Calculations on hexagonal ZnO [No. 186] (wurtzite, (0001)[11̄00] shear under constant 2 GPa hydrostatic tension, other stress components relaxed, stress and strain relative to the hydrostatic state) with HSE06 on r²SCAN geometries (remark: on a coarse k-mesh that may miss the band edges) yield a bandgap at the r2SCAN peak stress of 2.16 eV.
Calculations on AlN (wurtzite), Li content 8.33% and Hf content 16.7% of cation sites (zero external stress, single Al₃₆Hf₈Li₄N₄₈ SQS cell, concerted ferroelectric switching via layered hexagonal geometry) with r²SCAN+rVV10 yield an anion switching displacement relative to the cations (mean) of 1.103 angstrom and an effective charge of an anion over its travel of -3.01 e.
With RPBE//r²SCAN+rVV10, we obtain for the reaction 1/2 I2(g) → I(surface) on clean W(110) surface after uptake of 1.2 I atoms/nm² (simulation cell with a 0.85 nm² cross-section parallel to the surface) (remark: r2SCAN+rVV10 missed its lab check) a mean differential reaction energy over the range from zero to this coverage of -1.96 eV.
With DFT-HSE06, we obtain for Ta on Mg's site in MgAl2O4 spinel [Fd-3m] (with the pure elements as reservoirs) (remark: a hybrid suits this metal reservoir poorly; not checked against measurements) an E_f(q = -1, E_F = E_VBM) of 13.80 eV and an E_f(q = -2, E_F = E_VBM) of 20.93 eV.
With rev-vdW-DF2, we obtain for NH₂ on RuAl(110) with mixed Al/Ru termination (1.01 nm² of surface per periodic cell) a work function at a coverage of 1.0 per nm² of 4.53 eV, an adsorbate Bader charge, averaged over the adlayer, at 1.0 adsorbates/nm² of -0.35 e, a work function at a coverage of 3.9 per nm² of 3.67 eV, an adsorbate Bader charge, averaged over the adlayer, at 3.9 adsorbates/nm² of -0.50 e, a work function at a coverage of 5.9 per nm² of 3.11 eV and an adsorbate Bader charge, averaged over the adlayer, at 5.9 adsorbates/nm² of -0.47 e.
With HSE06+D3(BJ)//r²SCAN+rVV10, we obtain for a single Fe adatom on bare GaN(10-10) (unreacted with the surface) (remark: the same calculation in r2SCAN+rVV10 missed its lab check; the intact adatom is only metastable) an E_bind vs. free atom (> 0 if bound) of 2.54 eV.
Calculations on the reaction N-SiH(NMe2)2* + NH3 + NH3 → N-SiH(NH2)(NMe2)* + HNMe2 + NH3 (co-reactant's ligand exchange; following N-H* + SiH(NMe2)3 → N-SiH(NMe2)2* + HNMe2; the grafted Si is bonded to one NH of the surface) on (0001) surface of β-Si₃N₄ covered with NH₂ (6.0 nm⁻²) and NH (6.0 nm⁻²) (calculated in a cell of 1.50 square nanometers) with r²SCAN+rVV10 (remark: charges from the smooth valence density) yield a q_Bader(reacting Si) at the TS of 3.03 e.
With LAK on r²SCAN geometries, we obtain for a Ga atom (bonded to 4 O at 1.84 to 1.87 Å) (the higher in coupling of 2 such) in amorphous mixed oxide of indium, gallium and zinc in the atomic proportions 1:2:1 (undefected host, quenched structure no. 7) (remark: such values missed their lab check; a learned potential made the glass) a ⁷¹Ga quadrupole coupling C_Q (eQV_zz/h) of 11.2 MHz.
With r²SCAN+rVV10, we obtain for a gain peak (mostly the rock of CH3 bonded to N; the lower in wavenumber of 2 such) in the infrared difference spectrum (after less before, reacting groups only, field normal to the surface, 20 cm-1 line width) of the step SiMe2(NMe2)2 → SiMe2(NMe2)* + NMe2* on clean (1̄11) surface of HfO₂ in the monoclinic phase (cell covering 1.3 square nanometres) (remark: such values missed their lab check in r2SCAN+rVV10; the product may have lower forms) a vibrational frequency in the harmonic approximation of 1140 cm^-1.
Calculations on the elementary step Mo(NH₂)(HI)I₃* → Mo(NH₂)I₃* + HI* on the Mo/N termination of β-Mo₂N(001) with harmonic transition-state theory on RPBE//rev-vdW-DF2 (remark: the program warned about an electronic state; close to its periodic image, so may depend on the cell's size; only an estimate, as no saddle converged) yield a log10 of the reverse rate constant in s⁻¹ at 300 °C, per site at unit coverages of 10.9.
Calculations on the ligand transfer Cl* + HI → I* + HCl, which hands I to a top Cu atom (originally bonded to 3 Cl) on (110)-oriented CuCl surface (simulation cell with a 1.60 nm² cross-section parallel to the surface) with transition-state theory on r²SCAN+rVV10 (remark: this method missed its lab check on barriers; a lower path may exist; the whole slab distorted, so it may not be the real surface) yield a log10(rate/s⁻¹) per free site, from the gas at 1 Torr and 150 °C of 4.2, a log10(rate/s⁻¹) per free site, from the gas at 1 Torr and 250 °C of 3.7, a log10(rate/s⁻¹) per free site, from the gas at 1 Torr and 350 °C of 3.4, a common logarithm of the elementary-step rate constant in s⁻¹ at 150 °C, referenced to the adsorbed state of 9.3, a common logarithm of the elementary-step rate constant in s⁻¹ at 250 °C, referenced to the adsorbed state of 9.7 and a common logarithm of the elementary-step rate constant in s⁻¹ at 350 °C, referenced to the adsorbed state of 10.1.
With r²SCAN+rVV10//rev-vdW-DF2, we obtain for BH₃ on the (111) surface of platinum (remark: the same calculation in rev-vdW-DF2 missed its lab check on binding energies) a harmonic free energy of adsorption at 10 Pa and 200 °C of -1.70 eV, a harmonic free energy of adsorption at 10 Pa and 300 °C of -1.46 eV and a harmonic free energy of adsorption at 10 Pa and 400 °C of -1.21 eV.
With DFT-r2SCAN, we obtain for cubic Rh [No. 225] (under uniaxial compression along [110], all other stress components relaxed) (remark: past the first instability in r2SCAN) a transverse strain perpendicular to the loading direction and to [001] at 12% compressive strain of 1.0 %, a transverse strain perpendicular to the loading direction and to [001] at 14% compressive strain of 0.9 %, a transverse strain perpendicular to the loading direction and to [001] at 16% compressive strain of 0.2 %, a transverse strain perpendicular to the loading direction and to [001] at 17.3% compressive strain of 0.8 %, a transverse strain perpendicular to the loading direction and to [001] at 18% compressive strain of 1.2 % and a transverse strain perpendicular to the loading direction and to [001] at 18.5% compressive strain of 1.7 %.
With RPBE, we obtain for N diffusion along the coincidence interface of Mo(110) with TiN(001) (matched at 12:10 surface cells, rotated by 26.2°, TiN strained by -1.9% and -4.1%) (remark: the same calculation in r2SCAN missed its lab check; an idealized interface) a diffusion barrier of interstitial N along [1̄11] of 1.50 eV and a diffusion barrier of interstitial N along [11̄2] of 1.55 eV.
Calculations on Ga on In's site next to Mo on In's site in bixbyite In2O3 [Ia-3] (charge +1, spin 1, on the In site with 6 O at a mean 2.18 Å and the In site with 6 O at a mean 2.19 Å, about C1 symmetry, nucleus: Ga with 6 O at 2.00 to 2.24 Å, part of the defect, 3.35 Å from the atom with the most spin) with PBEsol on HSE06 geometries (remark: not a gapped ground state in this method) yield a ⁶⁹Ga nuclear quadrupole coupling eQV_zz/h of 17.7 MHz and a spin-up minus spin-down electron count in the atom's Voronoi cell of 0.017 electrons.
With r²SCAN ΔSCF, we obtain for an added C atom (bonded to 5 Ti at 2.08 to 2.17 Å; in the electrode's outer plane) at C on N's site (in the electrode's outer plane) in a stack of monoclinic ZrO₂(010) sandwiched between TiN(001) electrodes with an excess of 5.5 O atoms/nm² (remark: atoms' shifts narrowly missed their lab check; one small model of the interface; the oxide's binding energies are probably too high) a C 1s BE (vs. E_F, calibrated to one measured line) of 281.78 eV.
Calculations on (100) cleavage through a layer of interstitial H in cubic Fe [No. 229] (Γ_H = 3.22 nm⁻² (1 per 4 primitive 2D cells), cell charge q = 0, cleaved between atomic planes spaced by 1.39 Å) with RPBE on rescaled PBEsol geometries (remark: not checked against measurements) yield an energy per unit cross-sectional area to cleave into two relaxed surfaces of 4.16 J/m^2.
With rev-vdW-DF2//r²SCAN+rVV10, we obtain for the reaction Pd* + 2 Cl* + NMe3(g) → Pd vacancy + PdCl2(NMe3)(g) at a top Pd atom (originally bonded to 4 Cl) on α-PdCl2(110) (1.55 nm² cell) (remark: not checked against measurements) a net reaction energy per atom removed of 2.90 eV.
Calculations on an excess P atom in non-crystalline TaB₂ (relaxation started from the biggest holes in the network, averaged over sites) with PBEsol on r²SCAN geometries (remark: not checked against measurements; a learned potential made the glass) yield a heat of solution relative to bulk P of 0.78 eV.
Calculations on the gas-phase protolysis TaH3Cp2 + CH3SH → TaH3(CH3S)Cp + CpH with ωB97M-V//ωB97X-D3(BJ) (remark: this method missed its lab check on transition metals' reaction enthalpies) yield an enthalpy change from reactants to products at 298 K of 111.5 kJ mol⁻¹, a reaction free energy ΔG at 100 °C and 1 bar of 104.8 kJ mol⁻¹, a reaction free energy ΔG at 200 °C and 1 bar of 103.0 kJ mol⁻¹, a reaction free energy ΔG at 300 °C and 1 bar of 101.2 kJ mol⁻¹ and a reaction free energy ΔG at 400 °C and 1 bar of 99.5 kJ mol⁻¹.
Calculations on Si₃H₈ adsorbed on Co/Si-terminated CoSi(100) precovered with 1.9 (EtCp) per nm² (1.56 nm² of surface per periodic cell) with rev-vdW-DF2 (remark: it may split as it lands) yield a d_min(Si–Co), adsorbate Si to surface Co of 2.25 angstrom, a d_min(H–Co), adsorbate H to surface Co of 1.51 angstrom, a d_min(Si_ads-Si_surf) of 2.39 angstrom, a max. Si-H bond length (adsorbate) of 1.88 angstrom and a longest silicon-silicon bond length in the adsorbate of 2.65 angstrom.
Calculations on an extra Ir atom in amorphous Ta2O5 (charge 0, mean over cells' lowest sites) with DD-PBE0 on r²SCAN geometries (remark: not checked against measurements; a learned potential made the glass) yield a solution energy (atomic Ir reference) of -2.92 eV.
With ωB97X-D3(BJ), we obtain for gaseous Mo(CH3O)3Cl2 a permanent dipole moment of 3.12 D.
With HSE06-D3(BJ)//r²SCAN+rVV10, we obtain for the reaction F* + H* → HF(g) (recombinative desorption) at the two atoms of one dimer (Ge-F and Sn-H) on otherwise H-passivated Ge(001)-2×1 surface (cell cross-section 2.56 nm² parallel to the surface) (remark: not checked against measurements) a net reaction energy to the desorbed, separated products of 1.23 eV, a reaction energy ΔE before by-product desorption, products adsorbed of 1.01 eV and a desorption energy of the gaseous product of 0.22 eV.
With r²SCAN+rVV10, we obtain for the ligand transfer F* + SiCl(CH3)3 → Cl* + SiF(CH3)3, which hands Cl to a top Al atom (originally bonded to 6 F) on α-AlF3(01-12) at its sixfold site (1.92 nm² cell) a zero-point vibrational energy correction to the barrier from the adsorbed state of -0.04 eV, a ZPE(TS) − ZPE(separated reactants) of -0.03 eV and a change in zero-point energy on adsorption, before reaction of 0.01 eV.
Calculations on interstitial Zr at a vacancy Frank partial dislocation in cubic Si [No. 227] (Burgers vector 1/3⟨111⟩, line along ⟨110⟩, fault plane (111), core structure: 5/7 ring, with every atom fourfold, one defect per 15.4 Å of line) with DFT-r2SCAN yield a nearest-neighbour distance of Zr in the bulk, charge state +1 of 2.52 angstrom, a net charge on the zirconium atom from Löwdin population analysis, for the bulk defect with total charge +1 of 0.15 e and a local magnetic moment of Zr in the bulk host, charge state +1 (Hirshfeld partitioning) of 0.88 Bohr magnetons.
With r²SCAN+rVV10//rev-vdW-DF2, we obtain for the reaction AlH(CH3)2* → AlH(CH3)* + CH3* on Al/Sc-terminated Al3Sc(111) precovered with 2.5 (MeCp) per nm² (2.03 nm² cell) (remark: the same calculation in rev-vdW-DF2 missed its lab check on clean surfaces' barriers; the surface itself rearranges; the layer rearranges into a higher form than its reference, and a lower one may exist; may include a further rebuilding of the surface) a transition-state energy relative to the adsorbed reactant of 0.57 eV.
Calculations on the reaction Ta-N + HBr → Ta-Br + H-N of one molecule with one Ta-N bond in vitreous Ta₃N₅ (transition state, at a typical 2.12 Å Ta–N bond, attacked Ta bonded to 6 N, leaving N to 4 Ta at 88°, 99° and 171° to the bond) with r²SCAN+rVV10 (remark: a learned potential made the glass; other bonds change too; leaves out any barrier to the bond's final parting) yield a magnitude of the imaginary frequency with all other glass atoms fixed of 811 cm^-1, a leaving-group distance d(Ta–N_lg) at the attacked Ta of 2.26 angstrom, a distance from the molecule-derived Br to the attacked Ta site of 2.53 angstrom, a Br(molecule)–H(transferred) distance of 1.52 angstrom and a separation between the departing nitrogen and the hydrogen being transferred of 1.70 angstrom.
Calculations on an O atom (neighbours In at 2.02 Å (which has 5 O), In at 2.11 Å (6 O), In at 2.15 Å (6 O)) in amorphous In-Ga-Zn oxide (In:Ga:Zn = 2:2:1) (defect-free, quenched sample 8, 1 eV broadening, energy scale calibrated to ZnO's measured peak) with r²SCAN with half a core hole (remark: such values missed their lab check; a learned potential made the glass) yield an O K-edge onset energy (σ = 0.25 Mb) of 530.90 eV, an O K-edge XAS intensity-weighted average energy (IWAE, 528–548 eV) of 538.15 eV, a position of the 1st of 3 absorption peaks at the O K edge of 533.5 eV, an O K-edge photoabsorption peak location (no. 2 of 3) of 537.7 eV and an O K-edge absorption peak energy (3rd of 3 peaks) of 543.9 eV.
With DFT-PBEsol, we obtain for an isolated In adatom at the B-type step (triangular microfacet) on Ir(111) an energy at the lower step edge relative to the terrace of -0.866 eV.
With LAK on r²SCAN geometries, we obtain for an H atom (neighbours Zn at 1.61 Å (which has 3 O), Zn at 1.66 Å (2 O); nearest O at 2.77 and 2.81 Å) at an O vacancy holding one H (charge 0; as H on metal; the missing O was bonded to 1 In and 2 Zn; nearest metals Zn at 1.8 Å, Zn at 1.9 Å, In at 2.7 Å, Zn at 3.2 Å and Zn at 3.7 Å) in amorphous In-Zn mixed oxide with a molar In-to-Zn ratio of 1:1 (remark: a learned potential made the glass; this form is never the stable one in HSE06) a N_s↑ − N_s↓ in the atom's PAW sphere of 0.008 electrons.
With r²SCAN+rVV10, we obtain for a parallel bilayer of GaSe-type InS on ZrSe2 with its upper layer shifted 1/6 of the cell's long diagonal from AbC CaaC stacking (letters from the bottom, anions uppercase, strained to a common lattice, AbC AbbA reached at 1/3) (remark: not checked against measurements) an energy relative to AbC AbbA stacking of 52.42 meV per unit cell, an interlayer spacing d (between the facing atomic planes) of 3.434 angstrom and an electrostatic potential difference (vacuum above minus vacuum below) of 54.1 mV.